First-principles data

r2SCAN ΔSCF on r2SCAN+rVV10 geometries gives a surface Si atom (bonded to Si and 4 Ti, and to Mo of the adsorbate; 0.1 Å below the adsorbate-free surface's top heavy atom) beside intact adsorbed MoOCl4 on bare C54-phase TiSi$_2$(001) (surface concentration Γ = 0.64 nm⁻²) (remark: its lab check passed, but had no case like this; the thin slab distorts; the surface is metastable, as it has a lower form; partly dissociated, with a bond stretched by over 18%; at best metastable, as a reacted form is lower) a Si 2p3/2 binding energy (referenced to the Fermi level, calibrated to one measured line) of 99.13 eV, a Si 2p3/2 binding energy shift relative to the substrate peak of 0.15 eV, a Si 2p3/2 initial-state shift vs. the substrate line of 0.16 eV and a ΔBE_final(Si 2p3/2) vs. substrate peak of -0.01 eV.

HSE06 ΔSCF on r2SCAN+rVV10 geometries gives a surface Si atom (bonded to 2 Si and Ge, and to N of the adsorbate; 0.7 Å below the adsorbate-free surface's top heavy atom) beside intact adsorbed NH3 on bare Si0.5Ge0.5(100), with buckled dimers (p(2×2)) (coverage 0.82 per nm²) (remark: one random arrangement of the alloy) a Si 2p3/2 binding energy (referenced to the vacuum level of the adsorbate-free surface, calibrated to one measured line) of 104.95 eV and a Si 2p3/2 binding energy shift relative to the substrate peak of 0.72 eV.

r2SCAN ΔSCF on r2SCAN+rVV10 geometries gives a surface Si atom (bonded to 4 O, and to Cl of the adsorbate; 1.1 Å below the adsorbate-free surface's top heavy atom) beside intact adsorbed HfCp2Cl2 on dried amorphous SiO2, with strained, exposed Si and 1.4 free OH per nm² (coverage 0.69 per nm²) (remark: its lab check passed, but had no case like this; one small patch, and a learned potential made the glass; the surface is metastable, as it has a lower form) a Si 2p3/2 binding energy (referenced to the vacuum level of the adsorbate-free surface, calibrated to one measured line) of 109.10 eV, a Si 2p3/2 binding energy shift relative to the substrate peak of 0.29 eV, a Si 2p3/2 initial-state shift vs. the substrate line of 0.78 eV and a ΔBE_final(Si 2p3/2) vs. substrate peak of -0.49 eV.

r2SCAN ΔSCF on r2SCAN+rVV10 geometries gives a Si atom (bonded to 3 O and C, and to O of the surface) of intact adsorbed Si(nPr)(OMe)3 on monoclinic ZrO$_2$($\bar{1}$11) hydroxylated to 4.5 bridged OH groups/nm² (surface concentration Γ = 0.75 nm⁻²) (remark: its lab check passed, but had no case like this; a bond of the surface opens) a Si 2p3/2 binding energy (referenced to the vacuum level of the adsorbate-free surface, calibrated to one measured line) of 107.26 eV.

r2SCAN ΔSCF on r2SCAN+rVV10 geometries predicts that a surface Si atom (bonded to 3 N, and to N of the adsorbate; 0.2 Å below the adsorbate-free surface's top heavy atom; one of 2 alike) beside reacted Ta(NMe2)5 (split into C8H23N4Ta (on N and Si), H (on N) and C2H6N (on Si)) on adsorbate-free β-Si$_3$N$_4$(0001) (surface concentration Γ = 0.67 nm⁻²) (remark: its lab check passed, but had no case like this; the surface is metastable, as it has a lower form; other products may be lower) has a Si 2p3/2 binding energy (referenced to the vacuum level of the adsorbate-free surface, calibrated to one measured line) of 107.11 eV, a Si 2p3/2 binding energy shift relative to the substrate peak of 0.30 eV, a Si 2p3/2 initial-state shift vs. the substrate line of 0.42 eV and a ΔBE_final(Si 2p3/2) vs. substrate peak of -0.12 eV.